1. (10-14) MgCl2 surface, reaction Mg* + CO(g) → Mg(CO)* at a top Mg atom (originally bonded to 5 Cl), 1.56 nm² surface cell: r2SCAN+rVV10 (remark: not checked against measurements) ligand uptake energy (negative = exothermic) -0.44 eV
2. HfO2/SiO2 bilayer on (110) silicon, Si atom (bonded to 3 Si at 2.31 to 2.33 Å; 0.0 Å from the defect's centre; 0.8 Å into the Si from the Si/SiO2 interface at the channel's upper face) at a Si dangling bond (backed by three Si, a centre of the Pb family) (charge 0; spin moment 1 μB; 0.8 Å into the Si from the Si/SiO2 interface at the channel's upper face) in a stack: HSE06 (remark: one small model of the interface) ground-state IAO charge of Si -0.10 e
3. gaseous BCl(PH3), name: chloro(phosphine)boron: binary-encounter-Bethe (BEB) theory on Hartree-Fock orbitals with an ωB97M-V threshold (remark: not checked against measurements; a ground state's spin is unsure) Maxwell-averaged electron ionisation rate coefficient ⟨σv⟩ at Te = 2 eV 3.7e-16 m³/s, Maxwell-averaged electron ionisation rate coefficient ⟨σv⟩ at Te = 3 eV 2.7e-15 m³/s, Maxwell-averaged electron ionisation rate coefficient ⟨σv⟩ at Te = 5 eV 1.6e-14 m³/s, Maxwell-averaged electron ionisation rate coefficient ⟨σv⟩ at Te = 10 eV 7.8e-14 m³/s
4. amorphous InGaZnO4 of low density (5.24 g/cm³), In atom (neighbours O at 2.03, 2.12, 2.17 and 2.32 Å; nearest metal Zn at 2.96 Å; 1.89 Å from the defect) with the most spin in its sphere at an O vacancy (charge +1; the missing O was bonded to 1 In and 3 Zn; nearest metals In at 1.9 Å, Zn at 2.3 Å, Zn at 2.3 Å, Zn at 2.5 Å and Ga at 3.8 Å): r²SCAN (remark: a learned potential made the glass; this form is never the stable one in HSE06) s-projected atomic spin population (PAW sphere) 0.101 electrons, α minus β p-electron population in the atom's PAW sphere 0.067 electrons, nd↑ − nd↓ in the atom's PAW sphere 0.005 electrons
5. W (single atom) / pristine free-standing graphene: r2SCAN+rVV10 (remark: not checked against measurements; assumes that the spin changes freely) barrier to cross the sheet from its landing position 5.72 eV
6. N dangling bond (backed by two Si) near the interface of nitrided SiO2 on Si0.75Ge0.25(110) strained to Si, d_int = 0.2 Å (in Si0.75Ge0.25, from interface #2): HSE06 (remark: one site in one model; the defect moves or rebonds away from this site; this method failed its lab check on Si and SiC) defect transition level (+1/0) above EV of Si0.75Ge0.25 0.35 eV
7. substitution step from [Ge(OH)5]⁻ to [GeF(OH)4]⁻ in water (HF consumed, H2O released): ωB97M-V/SMD//B3LYP-D4 with 12 explicit outer waters (remark: not checked against measurements, and ωB97M-V/SMD's mean absolute error on binding constants is 1.8 log units) logarithm of the equilibrium constant (log_10 K) at 25 °C 5.8, ΔrG° at 25 °C -33.3 kJ/mol
8. amorphous In-Ga-Zn oxide (In:Ga:Zn = 1:1:2), In atom (bonded to 5 O; 3.91 Å from the defect) at interstitial H (charge -1; as H on metal; nearest metals Zn at 1.6 Å, Zn at 1.9 Å, Zn at 2.6 Å, Ga at 2.8 Å and Zn at 3.2 Å): r²SCAN (remark: such values missed their lab check, which had only other elements; a learned potential made the glass; usually not the lowest form at this charge) nuclear quadrupole interaction constant C_Q(¹¹⁵In) -115 MHz, asymmetry ηQ of the quadrupole coupling tensor 0.29
9. Σ5 (001) twist grain boundary in diamond-cubic Ge: r²SCAN (remark: from thin grains and few k-points, so it can be tenths of an eV off) energy of the highest occupied state relative to the bulk valence-band top -0.27 eV, lowest empty level referenced to the bulk CBM -0.15 eV
10. the gas-phase dissociative ionization e⁻ + AlCl(NMe3) → AlCl + NMe3⁺ + 2 e⁻: CCSD(T)//ωB97X-D3(BJ) (remark: not checked against measurements) thermodynamic threshold energy at 0 K 8.47 eV
11. EtSH adsorbed on Si(110), with one H on each top Si atom, coverage 0.80 per nm², intact: RPBE-D3//r2SCAN+rVV10 (remark: not checked against measurements) Ead (negative values indicate attraction to the surface) -0.29 eV
12. a-Si3N4 with an areal density of 4.3 per nm² for NH2 and 4.3 per nm² for NH, reaction [C11H19O2]* + Ru(tmm)(CO)3 → [C11H19O2]Ru(tmm)(CO)2* + CO (Ru(tmm)(CO)3 = tricarbonyl(trimethylenemethane)ruthenium) at a full inhibitor layer of 2,2,6,6-tetramethyl-3,5-heptanedione (enol) (bound by Hthd + NH2* → C11H19O2* + NH3; 1.7 per nm²), at a gas pressure of 10 Pa, in a 1.16 nm² simulation cell: transition-state theory on r2SCAN+rVV10 (remark: not checked against measurements; an unconfirmed saddle; its edge-sharing tetrahedra may be unusually reactive; one patch of a glass that a learned potential made; the slab has a lower form; with estimated vibrations) Arrhenius activation energy referenced to the adsorbed state at 250 °C 2.56 eV, log10 of the attempt frequency for reaction from the adsorbed state in s⁻¹ at 250 °C 13.5, log10 of the forward rate constant from the adsorbed state (s⁻¹) at 250 °C -11.2, log10(k_rev/s⁻¹) at 250 °C 8.2, log10 of the reaction probability per impingement at T = 250 °C -24.8
13. amorphous SiO2 with 4.1 OH per 100 Å² of surface, reaction O-H* + Mo(NtBu)2(NMe2)2 → O-Mo(NtBu)2(NMe2)* + HNMe2 (Mo(NtBu)2(NMe2)2 = bis(tert-butylimido)bis(dimethylamido)molybdenum) at a full inhibitor layer of butylphosphonic acid (bound by BuPO3H2 + OH* → PC4H10O3* + H2O; 3.4 per nm²), at a gas pressure of 10 Pa, in a 1.45 nm² simulation cell: transition-state theory on r2SCAN+rVV10 (remark: not checked against measurements; from a constrained structure, not a true saddle; one patch of a glass that a learned potential made; the slab has a lower form; with estimated vibrations) log10 of the attempt frequency for reaction from the adsorbed state in s⁻¹ at 250 °C 7.8, log10 of the forward rate constant from the adsorbed state (s⁻¹) at 250 °C -38.2
14. one Pt atom on free-standing graphene with a single C vacancy whose 3 rim atoms are replaced by N, where it lands, in a periodic sheet of 71 atoms: r2SCAN+rVV10 WF, atom side 4.37 eV
15. hafnium nitride (HfN) in Fm-3m, vacancy-mediated Pt diffusion, substitutional on the Hf site, paired with V_Hf: r²SCAN net atomic charge of Pt from Bader analysis, lowest-energy state -0.13 e, μ(Pt) in the lowest-energy state 0.0 Bohr magnetons, ΔV_rel (ground state) 4.4 Å^3, shortest Pt-N distance in the lowest-energy state 1.99 angstrom
16. aqueous reaction Si(OH)3-NHSiH3 + HF2⁻ (Si–N scission, SiN_x cluster model), 1 M etchant, 3 more waters treated explicitly, associative channel: DLPNO-CCSD(T)/CBS//B3LYP-D4 plus ωB97M-V/SMD solvation (remark: this method missed its lab check) complexation free energy at 25 °C (reactant complex minus separated reactants) 12.6 kJ/mol, ΔG‡(TS1) vs. separated reactants (Si–F formation + H transfer, 25 °C) 55.0 kJ/mol, relative free energy ΔG of the adduct IM1 at 25 °C (separated reactants taken as zero) 31.4 kJ/mol, free energy at 25 °C of the second activated complex (2 hydrogen transfers) relative to the sum of the individual reactant free energies 64.3 kJ/mol, Gibbs free energy of the second intermediate (adduct) relative to the separated reactants at 25 °C -2.6 kJ/mol, G(TS3, Si-N breaking) − ΣG(isolated reactants) at 25 °C 6.0 kJ/mol